Calculated properties

## C5 Si3, two-dimensional structure, -1.6% biaxial strain in its plane
HSE06@PBE results
computed direct band gap: 1.877 eV

## Hf1 O4 Ti1 (Cmmm), -0.8% biaxial strain in the (001) plane
HSE06 results
computed direct band gap: 3.921 eV

## iodine(V) oxide (P2<sub>1</sub>/c)
PBEsol results
computed direct band gap: 2.725 eV

## Cd3 S1 Se3 Zn1 (Cm), +2% biaxial strain in the (001) plane
PBEsol results
computed direct band gap: 0.533 eV

## Si4 Sn1 (R3m)
PBE results
remark: doubtful: the gap is so narrow that the bands may be crossed or inverted
computed direct band gap: 0.277 eV

## S2 Se2 Si1 Sn1, two-dimensional structure, +6% biaxial strain in its plane
HSE06@PBE results
computed direct band gap: 1.298 eV

## Pt1 S2 Se2 Zr1 (P2/m)
B3LYP results
computed direct band gap: 1.840 eV

## β-germanium(IV) nitride (P6<sub>3</sub>/m)
LDA results
computed direct band gap: 2.253 eV

## Li2 Nb1 O6 Ta1 (R-3)
WC results
computed direct band gap: 3.005 eV

## vacancy-ordered double perovskite potassium hexachlorotitanate, +1.6% uniaxial strain along [110]
LDA results
computed direct band gap: 1.955 eV

## Br1 Cs1 Ge1 I2 (P4/mmm), on the lattice of CsGeClI2
r2SCAN results
computed direct band gap: 0.176 eV

## Bi2 La1 Li3 (P-3m1), +2% biaxial strain in the (0001) plane
r2SCAN0 results
computed direct band gap: 1.889 eV

## S1 Se1 Zn2 (P-4m2)
GW (G0W0 from PBE) results
computed direct band gap: 2.429 eV

## Ga2AlP3 (Cc), +2.25% uniaxial strain along [001], other dimensions held
PBE+D3 results
computed direct band gap: 2.022 eV

## Ca3 I8 Sn1 (P3m1)
HSE06@PBE results
computed direct band gap: 2.851 eV

## As3 Ga2 In4 P3 (Cm), -1.5% biaxial strain in the (001) plane, other dimensions held
HSE06@PBE results
computed direct band gap: 1.129 eV